[r2SCAN+rVV10] amorphous-phase HfO2, one Ar atom (remark: not checked against measurements; a learned potential made the glass): solution energy at the lowest site (from the free gas, negative if bound, median over 5 cells) = 1.58 eV, solution energy at the lowest site with zero-point energy (from the free gas, negative if bound, median over 5 cells) = 1.62 eV
[HSE06 (relaxed in HSE06)] molecular N2 at an interstitial site in a-In-Zn-O (In:Zn atomic ratio 1:3), void-edge site that at charge 0 holds an end-on N2 molecule, distal N not bonded to a metal, proximal N 2.26 Å from Zn, Fermi energy at the conduction band bottom, N2 gas as reference (remark: a learned potential made the glass; not checked against measurements; without dispersion; one site in one model; includes a lasting rearrangement of the glass): formation energy (charge 0) = 2.25 eV
[transition-state theory on rev-vdW-DF2 with r2SCAN+rVV10's prefactor] a single Ru adatom on W(110), with half a layer of O in threefold hollows (2×1) (remark: the same calculation in r2SCAN+rVV10 missed its lab check on barriers; the adatom is metastable, as it's lower once it enters or rearranges the surface): rate per path of hopping in the easiest direction (25 °C) = 9.6e-06 s⁻¹, rate per path of hopping in the easiest direction (100 °C) = 0.034 s⁻¹, rate per path of hopping in the easiest direction (250 °C) = 380 s⁻¹, rate per path of hopping in the easiest direction (400 °C) = 66000 s⁻¹
[PBE0-D3(BJ)//ωB97X-D3(BJ)] the gas-phase dissociative ionization e⁻ + InMe(SMe) → In(SMe) + CH3⁺ + 2 e⁻ (remark: not checked against measurements): thermochemical threshold energy at 0 K = 10.90 eV
[LAK on r2SCAN geometries] amorphous In-Ga-Zn oxide (In:Ga:Zn = 4:2:3), O atom (bonded to 1 In and 2 Zn; 3.56 Å from the defect) at an O vacancy holding one H (charge +1; as H on metal; the missing O was bonded to 3 In and 1 Zn; nearest metals In at 2.1 Å, In at 2.3 Å, Zn at 2.3 Å, In at 2.4 Å and Zn at 3.2 Å) (remark: such values missed their lab check; a learned potential made the glass): quadrupole coupling C_Q of ¹⁷O = 3.82 MHz
[HSE06 on r2SCAN geometries] a-InGaZnO (In:Ga:Zn = 1:4:1), Ga atom (neighbours O at 1.83, 1.85, 1.87 and 1.94 Å; nearest metal Zn at 2.78 Å; 4.77 Å from the defect) at an O vacancy (charge +1; the missing O was bonded to 1 Ga and 2 Zn; nearest metals Zn at 1.6 Å, Ga at 2.0 Å, Zn at 2.2 Å, Ga at 3.2 Å and In at 3.6 Å) (remark: a learned potential made the glass; this form is never the stable one in HSE06): net s spin on the atom (in its PAW sphere) = 0.002 electrons, net p spin on the atom (in its PAW sphere) = 0.003 electrons, net d spin on the atom (in its PAW sphere) = 0.001 electrons
[rev-vdW-DF2] elementary step HCl* → Cl* + H* on O/Ir(111) (O precoverage 5.8 nm⁻²), slab area 1.03 × 10⁻¹⁴ cm² per cell (remark: this method missed its lab check on clean surfaces' barriers; any barrier to entering the layer is left out): energy of the transition state relative to the gas-phase reactant = -0.31 eV
[r2SCAN on r2SCAN+rVV10 geometries] ZrO2(-111) (monoclinic, hydroxylated, bridging OH at 4.5 nm⁻²), surface Zr atom (bonded to 6 O, and to O of the adsorbate; 1.6 Å below the adsorbate-free surface's top heavy atom) beside reacted tBuCOOH (split into C5H9O2 (on Zr) and H (on O)), surface concentration Γ = 0.75 nm⁻² (remark: other products may be lower): Bader charge of Zr (ground state) = 2.66 e, Bader charge of Zr (with the core hole, counting its charge) = 2.72 e
[r²SCAN] Hf0.5Zr0.5O2:La,Ti (P21/c monoclinic), La on 6.25% and Ti on 3.12% of cation sites, compensating vacancies on 1.56% of O sites, 0 GPa, Zr15Hf14La2TiO63 quasirandom supercell, single configuration: mean static permittivity (at fixed strain) = 20.1, lowest principal static permittivity (at fixed strain) = 17.1, middle principal static permittivity (at fixed strain) = 20.8, highest principal static permittivity (at fixed strain) = 22.5
[r2SCAN+rVV10] tetragonal P4mm BaTiO3(001) ferroelectric capacitor with Pt(001) electrodes under short-circuit boundary conditions, 13 cation planes thick, ending in TiO2, fcc Pt strained to fit the film, abrupt single-domain model, at the interface that the polarization points away from (remark: not checked against measurements): areal density of contacts from the film's O to the electrode's Pt = 12.7 per nm², shortest length of contacts from the film's O to the electrode's Pt = 2.11 Å, mean length of contacts from the film's O to the electrode's Pt = 2.11 Å, areal density of contacts from the film's Ti to the electrode's Pt = 25.4 per nm², shortest length of contacts from the film's Ti to the electrode's Pt = 2.90 Å, mean length of contacts from the film's Ti to the electrode's Pt = 2.90 Å
[r2SCAN+rVV10] clean Si(001)-(2×1) under −3.0% biaxial strain, reaction Ge2H6(g) → GeH3* + GeH3* (dissociative adsorption; the two halves go to facing atoms of two dimer rows) at whichever two nearby dimer atoms give the lowest path (bare Si and bare Si), slab model with a 2.22 nm² lateral cell (remark: this method missed its lab check on barriers; a state with two lone dangling bonds may have a lower, spin-polarized form): activation barrier (from the adsorbed state) = 0.69 eV, transition-state energy (relative to the separated reactants) = -0.01 eV, reverse barrier = 2.04 eV, overall barrier (largest rise from any state to a later one) = 0.69 eV
[DD-PBE0] a-In-Zn-O (In:Zn = 5:1) containing an O_i defect, at a site where it rests at charge 0 as a peroxide ion, with O bonded to Zn at 2.05 Å, In at 2.30 Å, In at 2.37 Å, and O bonded to In at 2.12 Å, In at 2.23 Å, In at 2.39 Å (remark: a learned potential made the glass; not checked against measurements, and a related check on crystals missed; a single hole may be bound too weakly; one site in one model; includes a lasting rearrangement of the glass): effective correlation energy U = 0.63 eV
[PBE0-D3(BJ)//ωB97X-D3(BJ) (ωB97X-V for some structures)] gas-phase oxidative addition Ru(cymene) + H2 → RuH2(cymene), cymene: p-cymene (remark: the same calculation in ωB97M-V missed its lab check on activation energies; DFT didn't confirm the whole path): transition-state enthalpy at 298 K (relative to the separated reactants, triplet path, step 2 of 2) = -73.3 kJ/mol
[rev-vdW-DF2//r2SCAN+rVV10] bare Mo(110), reaction MoO2Cl2 → MoOCl2* + O* at a full inhibitor layer of butanal (bound by butanal → C4H7O* + ½ H2; 5.9 per nm²), less one molecule per cell,, 1.54 nm² cell (remark: not checked against measurements; a higher saddle may lie on the way; the inhibitors move aside, over an unknown barrier): transition-state energy (relative to the separated reactants) = -2.01 eV, shift of the transition-state energy by the inhibitor (inhibited less uninhibited surface, each at its best site) = 2.63 eV
[r²SCAN] interstitial H in amorphous InGaZnO4 of low density (5.24 g/cm³), charge -1, as a hydroxyl whose O is bonded to Zn at 2.01 Å, Zn at 2.10 Å, Zn at 2.19 Å, with the next O 1.91 Å from H (remark: a learned potential made the glass; this method's wavenumbers just missed their lab check): harmonic O-H stretch wavenumber = 3319 cm-1, O-H bond length = 0.988 Å, Bader charge of H = 0.61 e
[ωB97M-V/SMD//B3LYP-D4] rupture of the silicon–oxygen bond of the low-k organosilicate model compound Si(OSiH3)2(CH3)-OSiH3 by the H2PO4⁻ anion in an aqueous medium, 3 additional explicit water molecules, 1 M etchant, associative mechanism (remark: this method missed its lab check): gas-phase electronic part of the Gibbs energy barrier at 25 °C = -128.7 kJ/mol, continuum solvation part of the Gibbs energy barrier at 25 °C = 138.9 kJ/mol, zero-point part of the Gibbs energy barrier at 25 °C = 3.1 kJ/mol, thermal enthalpy part of the Gibbs energy barrier at 25 °C = -3.7 kJ/mol, entropic (-TΔS) part of the Gibbs energy barrier at 25 °C = 66.6 kJ/mol
[HSE06-D3//r2SCAN+rVV10] O2 on hydroxylated α-cristobalite SiO2(101) with 4.9 Q3 silanols per nm², intact molecule, surface coverage 0.61 nm^-2 (remark: the same calculation in r2SCAN+rVV10 missed its lab check): adsorption energy (negative if bound) = -0.11 eV
[r2SCAN+rVV10] 6-cation-layer free-standing (001) slab of C2/m θ-Al2O3, indexed using lattice parameters 11.8, 2.9 and 5.6 Å, 2×1 simulation cell, 2 HCl per 34 Å² added to each of the two surfaces (remark: not checked against measurements; sensitive to the arrangement of H): magnitude of the difference between its faces' vacuum levels = 0.00 eV, change in ionisation energy from the bare film (from the bulk band edge, mean of both faces) = 0.13 eV
[r2SCAN molecular dynamics] β-Si3N4(0001) with 6.0 F and 6.0 NH per nm², recoil ejection of SiF from the surface, kick 25° from the outward normal at a random open azimuth to the group SiF as a whole, which has 3 Si-N bonds to the surface and whose Si lies 1.28 Å below the highest atom, 1.50 nm² cell at 0 K, one trajectory after a recoil of 21.89 eV: rise of the SiF (at 6.69 fs) = 0.56 Å, rise of the SiF (at 12.6 fs) = 1.00 Å, rise of the SiF (at 21.06 fs) = 1.54 Å, rise of the SiF (at 30.51 fs) = 2.05 Å, rise of the SiF (at 41.41 fs) = 2.54 Å, rise of the SiF (at 54.11 fs) = 3.02 Å
[LAK on r2SCAN geometries] a-InGaZnO (In:Ga:Zn = 3:1:2), O atom (bonded to 3 In; 3.53 Å from the defect) at interstitial H (charge -1; as H on metal; nearest metals Zn at 1.7 Å, Zn at 1.7 Å, In at 3.0 Å, In at 3.2 Å and Ga at 3.3 Å) (remark: such values missed their lab check; a learned potential made the glass; the structure isn't a minimum in HSE06; usually not the lowest form at this charge; includes a lasting rearrangement of the glass): quadrupole coupling C_Q of ¹⁷O = 5.52 MHz
[PBEsol + Landauer transport] Mo substituting for Ni at the Σ5 (310)[001] symmetric tilt grain boundary in CsCl-type NiAl, 1.29 solute atoms per nm² (remark: the same calculation in r2SCAN missed its lab check on pure metals' clean boundaries; may not be converged): specific resistance added to the clean boundary's = 0.27 fΩ m², specific resistance = 0.826 fΩ m², mean electron reflection probability = 45.4 %, Landauer conductance per area = 0.5494 ×10¹⁵ S/m²
[B3LYP-D4/C-PCM] aqueous cleavage of the Si-H bond of Si(OSiH3)3-H (a cluster model of silicon's native oxide) by water (helped by ethylenediamine), 3 additional explicit water molecules, 1 M etchant, associative mechanism (remark: this method missed its lab check): Gibbs energy rise at 25 °C (between the two points that set ωB97M-V's barrier) = 69.4 kJ/mol
[scalar-relativistic r2SCAN] Ru–Sn pair (neutral atoms, isolated), lowest electronic state found, classical scattering, repulsive part of the potential, vs. center-of-mass energy (remark: not checked against measurements): momentum-transfer cross section (at 100 eV) = 5.27 Å², momentum-transfer cross section (at 300 eV) = 3.39 Å², momentum-transfer cross section (at 1000 eV) = 1.89 Å², momentum-transfer cross section (at 3000 eV) = 1.04 Å²
[CCSD(T)//ωB97X-D3(BJ)] EI fragmentation TaO(OH)2 + e⁻ → [OH]⁺ + TaO(OH) + 2e⁻ (gas phase) (remark: not checked against measurements): thermochemical threshold energy at 0 K = 18.39 eV